DFT results

Gd₄BiSbN₄ (P4/mmm) by MACE-MPA-0 (machine-learned potential) (remark: doubtful: it relaxed to a cell whose proportions differ from the given one's by over 8%) => C11 75.25 GPa, C12 35.08 GPa, C13 26.25 GPa, C33 62.20 GPa, C44 9.52 GPa
CoFePtNi (P4mm) by MACE-MPA-0 (machine-learned potential) => C11 136.8 GPa, C12 252.1 GPa, C13 170.8 GPa, C33 265.3 GPa, C44 105.1 GPa
Ni₃Si (Fm3̄m) by DFT (PBEsol) (remark: doubtful: the cell is unstable against strain in DFT) => C11 215.8 GPa, C12 243.0 GPa, C44 127.4 GPa
SrWF₆ (R3̄m) by DFT (PBEsol) (remark: doubtful: the cell is unstable against strain in DFT) => C11 72.88 GPa, C12 66.01 GPa, C13 41.69 GPa, C33 115.8 GPa, C44 -10.04 GPa
α-CO by rev-vdW-DF2 => C11 2.57 GPa, C12 3.89 GPa, C44 2.45 GPa; vs experimental value: C11 2.41 GPa (α, 61 K, ultrasonic), C12 1.44 GPa (α, 61 K, ultrasonic)
LaIrNbO6 (P-31c) by SevenNet-l3i5 (machine-learned potential) => C11 174.8 GPa, C12 129.2 GPa, C13 112.3 GPa, C33 168.0 GPa, C44 4.57 GPa
KIF (I4/mmm) by DFT (PBEsol) => C11 37.40 GPa, C12 4.23 GPa, C13 13.76 GPa, C33 75.03 GPa, C44 -2.24 GPa
PdCo6Au2In3 (P3m1) by MACE-MPA-0 (machine-learned potential) (remark: doubtful: it relaxed to a cell whose proportions differ from the given one's by over 8%) => C11 128.9 GPa, C12 162.0 GPa, C13 89.63 GPa, C33 86.96 GPa, C44 19.40 GPa
SnSiP2 (I-42d) by PET-MAD-S 1.6 (machine-learned potential) (remark: doubtful: the cell is unstable against strain in DFT) => C11 103.3 GPa, C12 55.69 GPa, C13 31.70 GPa, C33 49.89 GPa, C44 21.34 GPa
Ge₂Si (I4/mmm) by MACE-MPA-0 (machine-learned potential) (remark: doubtful) => C11 54.72 GPa, C12 50.84 GPa, C44 -6.72 GPa
Ti₅Pt₄Al (P4/mmm) by MACE-MPA-0 (machine-learned potential) (remark: doubtful: the cell is unstable against strain in DFT) => C11 168.4 GPa, C12 183.1 GPa, C13 120.0 GPa, C33 260.3 GPa, C44 54.74 GPa
Ag₃TlHfS₄ (P4̄3m) by PET-OMAD-S (machine-learned potential) => C11 61.63 GPa, C12 29.81 GPa, C44 -0.61 GPa
B₂NSb (R3m) by PET-OMAD-S (machine-learned potential) => C11 -67.53 GPa, C12 394.7 GPa, C13 49.52 GPa, C33 426.3 GPa, C44 65.68 GPa
Cs2HAuCl6 (I4/mmm) by PET-OMat-S (machine-learned potential) => C11 11.50 GPa, C12 11.77 GPa, C13 3.94 GPa, C33 17.30 GPa, C44 -0.17 GPa
Ba₂In (P6̄2m) by DFT (r2SCAN) => C11 16.64 GPa, C12 23.78 GPa, C13 11.99 GPa, C33 29.16 GPa, C44 11.98 GPa
WAl₈ (I4/mmm) by DFT (r2SCAN) (remark: doubtful: the cell is unstable against strain in DFT) => C11 106.2 GPa, C12 146.3 GPa, C13 84.29 GPa, C33 172.3 GPa, C44 27.55 GPa
Pd₄Cd₃ (R3̄) by DFT (PBEsol) (remark: doubtful: the cell is unstable against strain in DFT) => C11 223.6 GPa, C12 119.7 GPa, C13 89.30 GPa, C33 256.0 GPa, C44 18.08 GPa
Ba₂TiBiSe₆ (R3̄) by PET-OMat-S (machine-learned potential) => C11 66.81 GPa, C12 51.13 GPa, C13 32.98 GPa, C33 51.05 GPa, C44 1.28 GPa
FeI₃ (P3̄1m) by rVV10 (remark: doubtful) => C11 26.55 GPa, C12 21.92 GPa, C13 1.90 GPa, C33 22.43 GPa, C44 0.52 GPa
CuSnSb (P3m1) by SevenNet-l3i5 (machine-learned potential) (remark: doubtful: it relaxed to a cell whose proportions differ from the given one's by over 8%) => C11 45.97 GPa, C12 31.98 GPa, C13 22.79 GPa, C33 48.73 GPa, C44 -4.04 GPa
CoCu (Pm3̄m) by EAM (force field) => C11 116.6 GPa, C12 131.9 GPa, C44 102.8 GPa
CSe2 (P42/mnm), at 1.5 GPa by rVV10 => C11 16.97 GPa, C12 17.03 GPa, C13 15.08 GPa, C33 23.01 GPa, C44 6.09 GPa
YFeGa (P4/nmm) by MACE-MPA-0 (machine-learned potential) => C11 97.57 GPa, C12 26.93 GPa, C13 52.59 GPa, C33 89.13 GPa, C44 -365.2 GPa
MnInF₆ (R3̄m) by DFT (PBEsol) (remark: doubtful: the cell is unstable against strain in DFT) => C11 -16.69 GPa, C12 100.3 GPa, C13 59.38 GPa, C33 167.3 GPa, C44 3.37 GPa
MgPb₂ZnSe₄ (I4̄) by PET-OMat-S (machine-learned potential) => C11 49.69 GPa, C12 36.52 GPa, C13 33.35 GPa, C33 39.55 GPa, C44 6.11 GPa
LiScO₂ (R3̄m) by SevenNet-l3i5+D3(BJ) (machine-learned potential) => C11 220.8 GPa, C12 70.87 GPa, C13 36.32 GPa, C33 285.2 GPa, C44 -21.61 GPa
CoPtAs (P4/nmm) by DFT (PBEsol) (remark: doubtful: the cell is unstable against strain in DFT) => C11 270.7 GPa, C12 161.6 GPa, C13 175.9 GPa, C33 363.1 GPa, C44 -55.58 GPa
YN2 (Fm-3m) by DFT (LDA) (remark: doubtful: the cell is unstable against strain in DFT) => C11 0.57 GPa, C12 220.2 GPa, C44 60.52 GPa
FeN (F4̄3m), in the ZnN lattice by SevenNet-0 (machine-learned potential) => C11 12.19 GPa, C12 -42.01 GPa, C44 20.82 GPa
PbSe (R3m) by PET-MAD-S 1.6 (machine-learned potential) => C11 40.94 GPa, C12 48.77 GPa, C13 2.00 GPa, C33 36.13 GPa, C44 9.79 GPa
V₃Re₃Sb₂ (R32) by SevenNet-l3i5 (machine-learned potential) => C11 182.5 GPa, C12 147.9 GPa, C13 166.0 GPa, C33 221.2 GPa, C44 29.57 GPa
LaNi₂S₄ (I4₁/a) by DFT (PBEsol) => C11 82.77 GPa, C12 55.63 GPa, C13 83.32 GPa, C33 219.4 GPa, C44 20.40 GPa, highest spin moment of any atom 0.273 μB